| formula | space group | theory | bulk modulus [GPa] |
|---|---|---|---|
| La₃Ir₂Sn₄ | C2/m, #12 | r2SCAN | 78 |
| Zn₂SnSe₄ | I4̄, #82 | r2SCAN+rVV10 | 43 |